{"formula": "Pt₆VSc", "sg": "Fm-3m", "xc": "r2SCAN, from the optical spectrum", "intraband plasma frequency [eV]": 4.29}
{"formula": "PtBaP", "sg": "P-6m2", "case": "wavelength: 633, thickness: 10", "xc": "PBEsol, from the optical spectrum", "intraband plasma frequency [eV]": 4.57}
{"formula": "CuTe", "sg": "Cmcm", "xc": "r2SCAN, from the optical spectrum", "intraband plasma frequency [eV]": 3.17}
{"formula": "Cd₇Pt₃Li₂", "sg": "P-3m1", "xc": "r2SCAN, from the optical spectrum", "intraband plasma frequency [eV]": 7.08}
{"formula": "AlCuMg", "sg": "Imma", "case": "wavelength: 250, thickness: 10", "xc": "PBEsol, from the optical spectrum", "intraband plasma frequency [eV]": 5.54}
{"formula": "ScNa₂H₄", "sg": "R-3m", "xc": "r2SCAN+rVV10, from the optical spectrum", "intraband plasma frequency [eV]": 3.03}
{"formula": "SnCd₆Sc₂C", "sg": "R-3m", "case": "wavelength: 532, thickness: 10", "xc": "PBEsol, from the optical spectrum", "intraband plasma frequency [eV]": 4.58}
{"formula": "AlB2-type Ga₂Ca", "xc": "r2SCAN, from the optical spectrum", "intraband plasma frequency [eV]": 4.50}
{"formula": "CuPt₃As₈", "sg": "R-3", "xc": "r2SCAN, from the optical spectrum", "intraband plasma frequency [eV]": 2.92}
{"formula": "Ir₅Lu₆Li₂₅", "sg": "P4/mmm", "xc": "r2SCAN, from the optical spectrum", "intraband plasma frequency [eV]": 4.49}
{"formula": "NiAs-type CoSb", "sg": "P6₃/mmc", "xc": "r2SCAN, from the optical spectrum", "intraband plasma frequency [eV]": 5.57}
{"formula": "ZrHfAsI₂", "sg": "P3m1", "case": "wavelength: 633, thickness: 10", "xc": "r2SCAN, from the optical spectrum", "intraband plasma frequency [eV]": 3.39}